Calculated properties

## Cd1 Pb1 Se2 [No. 166], +3% biaxial strain in the (0001) plane
SevenNet-0 (machine-learned potential) results
volume: 27.5 Å³ per atom

## ordered Ga$_{0.5}$In$_{0.5}$BN$_{2}$ [No. 156]
PBE results
DOS near E$_{F}$ (about ±0.2 eV): 0.553 states/eV per atom

## Bi1 Ni1 O3 [No. 161]
revPBE results
ΔH$_{f}$: -0.90 eV/atom

## ordered Mg$_{0.5}$Zn$_{0.5}$O [No. 31], -3% uniaxial strain along [010], other dimensions held
rigid-ion Morse (force field) results
lowest zone-centre optic mode frequency (negative when imaginary): 112.9 cm-1

## Co1 Fe6 Ni1 [No. 123]
EAM (force field) results
elastic stiffness constant C$_{44}$: 116.4 GPa

## Bi1 Cs2 I6 Li1 [No. 123]
PET-OMat-S (machine-learned potential) results
ΔH$_{f}$: -1.13 eV/atom

## Al2 C4 Ta3 Ti3 [No. 164], -1.2% biaxial strain in the (0001) plane
MACE-MPA-0 (machine-learned potential) results
volume: 12.7 Å³ per atom

## Cu1 P2 Sb1 Se6 [No. 5]
LDA results
electron band mass: 0.20 mₑ

## SrLuCuS3 [Cmcm], +3% biaxial strain in the (001) plane
r2SCAN results
distance from strontium to the furthest atom in its first coordination sphere: 3.162 angstrom
perpendicular strain ε$_{⊥}$ along the (001) normal: -1.352 %

## Cu3 Ni1 [No. 12], +1.5% biaxial strain in the (001) plane
MACE-MPA-0 (machine-learned potential) results
volume: 11.8 Å³ per atom

## Ag7 Li1 O4 [No. 12], -1.5% biaxial strain in the (100) plane
PBEsol results
distance from silver to the furthest atom in its first coordination sphere: 2.046 angstrom
perpendicular strain ε$_{⊥}$ along the (100) normal: 2.839 %

## ice VIII (H$_{2}$O), +0.5% biaxial strain in the (001) plane
HSE06@PBE results
calculated minimum direct band gap: 7.513 eV
expt.: unstrained H2O (ice, P63/mmc): optical gap 7.4 eV (ultraviolet absorption edge)